GaAs:P (F-43m, [P] = 1.4×10²¹ cm⁻³, 6.25% of the As sublattice), neutral dopants in a periodic supercell, undoped r2SCAN lattice parameters, without SOC / LAK on r2SCAN geometries (remark: not checked against measurements) / conduction band velocity normalized to the undoped band's at the level one electron per dopant would reach (corrected for the dopant array's band folding) 0.99 / unfolded CB spectral weight at E_F assuming 1 e⁻ per dopant 99 % / phosphorus admixture in the conduction band at the level reached if each dopant gave one electron 3.0 % / site-projected conduction-band weight (replaced atom, before doping, at the level reached with one electron per dopant) 2.4 %
zinc-blende Si₀.₅Ge₀.₅ (F-43m), Si monovacancy complexed with B substituting for Ge (VSi–BGe), an ordered alloy, charge -1, C3v symmetry, local vibrational mode: the highest of 3, 2-fold degenerate / PBEsol at r2SCAN's lattice (remark: the ground state's spin is unsure; another spin is lower in r2SCAN) / harmonic vibrational frequency (64-site supercell, single k-point) 687 1/cm
HfZrO4 (Pc), W on Hf's site next to interstitial H, net spin 0 μB at charge +3 and 1 μB at charge +2 / r2SCAN (remark: the pair isn't bound at some charges; such values missed their lab check) / E_rel (q = +3, from the q = +2 geometry) 0.88 eV / HR factor, q = +3, starting at the q = +2 geometry 19 / effective phonon energy at charge +3, +3/+2 configuration coordinate 39 meV / E_rel (q = +2, from the q = +3 geometry) 0.88 eV / HR factor, q = +2, starting at the q = +3 geometry 19 / effective phonon energy at charge +2, +3/+2 configuration coordinate 38 meV
scission of surface-bound Zn(C₂H₅)₂ into surface-bound Zn(C₂H₅) and C₂H₅ on Mo(110) predosed with Br to 5.3 atoms/nm², A = 1.12 nm² / rev-vdW-DF2 (remark: this method missed its lab check on clean surfaces' barriers; the layer rearranges into a higher form than its reference, and a lower one may exist) / energy barrier for the surface reaction from the adsorbed initial state 0.09 eV / apparent activation barrier, referenced to the gas-phase reactant -1.07 eV / transition-state energy relative to that on the clean surface, both referenced to the gas phase 0.58 eV
aqueous half-reaction [WOF₂(OH)(H₂O)₂] + H⁺ + e⁻ ⇌ [WF₂(OH)₂(H₂O)₂] / ωB97M-V/SMD//B3LYP-D4 with 12 explicit outer waters (remark: the method's mean absolute error on like measurements is 0.19 V) / standard potential E° vs. SHE -0.77 V
α-molybdenum trioxide (Pnma), Br substituting for O (BrO), Wyckoff 4c, CN = 1 (Mo), d_avg = 1.67 Å / r2SCAN+rVV10 with HSE06 band edges + a polaron self-interaction correction (remark: a lower state may be missing; the host's gap is unsure; this method missed its lab check) / ε(+/0) − E_v 2.20 eV / E_c − ε(+/0) 1.05 eV
polar orthorhombic (Pca21) ZrO2 with Al on 3.12% of the cation sites and Cl on 1.56% of the anion sites, stress-free, one quasi-random Zr31AlO63Cl cell, lowest unconstrained path found for polarization reversal in 32 formula units / r2SCAN+rVV10 / volume per cation at the transition state 34.27 Å³ / calculated band gap (at the transition state) 4.54 eV
aqueous-phase [Mn(C₂H₇O₇P₂)(H₂O)₄]+, octahedral, sextet, ligand bound by 2 phosphoryl O, protonated at alcohol O and phosphoryl O ×3; ligand, in any protonation state: 1-hydroxyethane-1,1-diphosphonate / ωB97M-V/SMD//B3LYP-D4 with 12 explicit outer waters (remark: a species often fell apart among outer waters) / sum of IAO charges on the outer-shell water molecules 0.38 e
α-cristobalite SiO₂(101) with 4.9 Q³ silanols/nm², V atom (in Cl2H2O2V; bonded to 2 O and 2 Cl, and to O of the surface) of the adsorbed product of the step O-VOCl2* + H2O → O-VCl2(OH)2* (earlier: VOCl3 binds at O-H and loses Cl as HCl), 0.61 nm⁻² coverage / PBEsol ΔSCF on r2SCAN+rVV10 geometries (remark: not checked against measurements; the product may have lower forms; less sure, as electrons probably drifted into a level that the hole pulls down; less sure for a transition metal in a compound) / E_B(V 2p3/2) − E_B(V 2p3/2 of gaseous VOCl₃, site bonded to O and 3 Cl) -0.55 eV
gaseous AlHBr2, name: dibromohydridoaluminium / binary-encounter-Bethe (BEB) theory on G0W0 levels//ωB97X-D3(BJ) (remark: not checked against measurements) / electron ionization (EI) cross-section peak energy 59 eV
SiH₃F + BH₃ → SiH₄ + BH₂F (gas-phase ligand exchange) / r2SCAN-D4//ωB97X-D3(BJ) (remark: not checked against measurements) / Δ_rH(298 K) -28.3 kJ mol⁻¹
ordered Mg₀.₅Zn₀.₅Se (P-4m2), P at an interstitial site (Pᵢ), ordered phase of the alloy / r2SCAN+rVV10 with HSE06 band edges (remark: a lower state may be missing; the host's gap may be too narrow) / ε(+/0) − E_v 1.41 eV / E_c − ε(+/0) 1.54 eV / ε(0/-) − E_v 1.71 eV / E_c − ε(0/-) 1.23 eV
reaction Ni(CH2CHCH2)2(g) → Ni(s) + 4/3 CH3CHCH2(g) + C2H2(g) / CCSD(T) with measured sublimation enthalpies / ΔH_rxn(298 K) 0.86 eV
HCOOH* → CHOH* + O* step on the (0001) facet of Ru precovered with 1.3 DMBD per nm², 1.59 nm² cell, dmbd: 2,3-dimethylbutadiene / RPBE//rev-vdW-DF2 (remark: not checked against measurements; an adsorbed state may be short-lived) / reaction energy at infinite separation of the adsorbed species -0.17 eV
monoclinic zirconia (P2₁/c), As substituting for Zr (AsZr), overall spin moment 0 μB when the defect charge is +1, 1 μB when it is 0 / HISS (remark: one charge is never the lowest (negative U); this method missed its lab check) / ε(+/0) − E_v 3.46 eV / E_c − ε(+/0) 2.68 eV
bare TiN(100), ordered monolayer of the sulfonic acid C8H18O3S (R-SO3H → RSO3* + ½ H2, R = octyl), 3.74 molecules per nm², 1 per cell / rev-vdW-DF2 (remark: this kind of calculation missed its lab check; such tilts were far too large) / inclination of the molecular tails to the surface normal 52 degrees
unsupported 6-cation-layer ZrO₂ (101) slab cleaved from the tetragonal P42/nmc phase, 3.6 × 3.6 × 5.2 Å indexing cell, p(1×2), bare, 2 Al_Zr with 1 V_O per 91 Å² cell, dopants in the sub-surface cation layer / r2SCAN+rVV10 (remark: not checked against measurements; includes a move of the O vacancy to the surface; the k-mesh can miss a band edge) / depth of the valence band maximum below the vacuum level of the face near the dopants 6.79 eV / far-side ionization potential (IP) 7.31 eV / E_EA at the dopant-side face 2.32 eV / electron affinity χ on the far side of the film 2.85 eV / calculated band gap (counting any surface states) 4.46 eV
clean (111) surface of iridium, W atom (bonded to 5 Cl, and to 3 Ir of the surface) of intact adsorbed WCl5, 0.98 nm⁻² coverage / r2SCAN+rVV10 / shortest W–Cl bond length 2.32 Å / maximum bond distance r_max(W–Cl) 2.55 Å / smallest r(W–Ir) to a substrate atom 2.48 Å / max. W-Ir bond length (adsorbate-substrate) 2.80 Å / vertical offset Δz from the highest non-H atom of the pre-adsorption surface 2.2 Å
parallel bilayer of MoSi2N4 in AbBcBbA AbBcBbA stacking, layers pressed together at 2 GPa, registry given from bottom to top, anions as capital letters / r2SCAN+rVV10 (remark: not checked against measurements) / energy (enthalpy) relative to AbBcBbA BcCaCcB stacking 104.85 meV per unit cell / spacing of the atomic planes bounding the van der Waals gap 3.275 Å
La substituted at the W position in non-crystalline W₂C, mean value over the sites sampled / r2SCAN (remark: not checked against measurements; a learned potential made the glass) / ΔE_sub, reference: bulk La, bulk W 1.07 eV
C (Fd-3m), In on C's site, net spin 1 μB at charge 0 and 0 μB at charge -1 / r2SCAN (remark: this method missed its lab check) / ε(0/-) − E_v 1.27 eV / E_c − ε(0/-) 3.09 eV
N-vacancy defect near the interface between Si₂N₂O and Si(001), site in the amorphous Si₂N₂O film, 3.3 Å off interface 1, CN = 3 (Si) / r2SCAN (remark: one site in one model; the same calculation in HSE06 missed its lab check) / (+1/0) charge transition level above the Si VBM 0.22 eV
Ta(110) with 4.9×10¹⁴ Cl/cm² on its terrace, etch step *TaO + *Cl → TaOCl(g) (the Ta is an adatom, and takes Cl from the terrace), cell area 1.23 nm² / r2SCAN+rVV10 (remark: other bonds change too) / change in zero-point energy from initial state to transition state 0.00 eV
gaseous PMe2(NEtMe), name: (ethylmethylamino)dimethylphosphine / binary-encounter-Bethe (BEB) theory on Hartree-Fock orbitals with an ωB97M-V threshold (remark: not checked against measurements) / total EI cross section (70 eV) 19.8 Å² / total EI cross section (100 eV) 19.2 Å² / total EI cross section (200 eV) 15.0 Å² / total EI cross section (500 eV) 8.73 Å² / total EI cross section (1000 eV) 5.27 Å²
m-HfO₂(010) between two W(110) contacts (5.6 extra O/nm²), O vacancy (3.9 Å into the monoclinic HfO2(010) from the electrode's outer plane; nearest its centre are O at 2.0 Å, O at 2.2 Å and Hf at 2.2 Å) in a stack / PBEsol on r2SCAN geometries (remark: atoms' shifts narrowly missed their lab check; one small model of the interface; includes a wider rearrangement of the stack) / defect-induced initial-state Hf 4f core-level shift for one atom 3.3 Å from the defect center -0.02 eV / defect-induced initial-state Hf 4f core-level shift for one atom 3.5 Å from the defect center -0.23 eV / defect-induced initial-state O 1s core-level shift for one atom 3.6 Å from the defect center 0.01 eV / defect-induced initial-state Hf 4f core-level shift for one atom 3.7 Å from the defect center 0.01 eV
cubic boron phosphide, Rh substituting for B (RhB) / r2SCAN with HSE06 band edges (remark: less sure for a partly filled d or f shell; not converged with the cell's size) / ε(+/0) − E_v 0.98 eV / E_c − ε(+/0) 0.98 eV
Al(CH₃)₃I* → Al(CH₃)₃* + I* step on a θ-CuAl₂(101) slab with mixed Al/Cu termination / optB88-vdW//rev-vdW-DF2 (remark: the same calculation in rev-vdW-DF2 missed its lab check; only an estimate, as no saddle converged) / energy barrier for the surface reaction from the adsorbed initial state 0.08 eV
reaction 1/2 [Cu(Me-amd)]2(g) + 5/2 H2O2(g) → Cu(s) + CH3NC(CH3)NCO(g) + 4 H2O(g), Me-amd: N,N'-dimethylacetamidinate / CCSD(T) with measured sublimation enthalpies / ΔH_rxn(298 K) -7.44 eV
amorphous HfO₂ film on amorphous SiO₂, Si atom (bonded to 4 O at 1.57 to 1.64 Å; bonded to the added O; 0.3 Å into the amorphous SiO2 from the interface) at interstitial O (charge -2; 1.1 Å into the amorphous HfO2 from the interface) in a stack / HSE06 ΔSCF (remark: atoms' shifts narrowly missed their lab check; one small model of the interface; the frozen core made Si's shifts 12% too large in test molecules) / Si 2p XPS peak shift toward higher binding energy from the average position inside the amorphous SiO₂ before the defect is introduced -1.92 eV
Pd_4/β-Si₃N₄(10-10), NH₂ density 4.5 nm⁻², NH density 4.5 nm⁻², most stable configuration found, no reaction with the surface / PBEsol (remark: the same calculation in r2SCAN+rVV10 missed its lab check) / formation energy per atom with respect to bulk metal 1.78 eV / binding energy per atom relative to free atoms (positive = bound) 2.67 eV / energy to split into supported clusters of 2 and 2 atoms 1.71 eV
the reaction Ni(CH2CHCH2)(Cp)* → Ni(cyclo[CCHCHCHCH])(CH2CHCH2)* + H* on Al/Ni-terminated NiAl(110) precovered with 4.3 C2H5 per nm², 0.94 nm² cell / rev-vdW-DF2 (remark: the layer rearranges into a higher form than its reference, and a lower one may exist) / stretched C-H bond length in the TS geometry (bond breaking) 1.68 Å / magnitude of the TS imaginary frequency with the slab atoms held fixed 788 1/cm / Bader charge on the adsorbate in the transition state (net) -0.40 e / ΔZPE‡ (forward) -0.16 eV
AlCl₃ on η2-CuAl(001), Al/Cu termination, axes chosen so that b < c < a / optB88-vdW//rev-vdW-DF2 (remark: the same calculation in rev-vdW-DF2 missed its lab check) / adsorption energy ΔE_ads (exothermic negative) -2.28 eV / energy of formation from Al(s), HCl(g) and H₂(g) -5.56 eV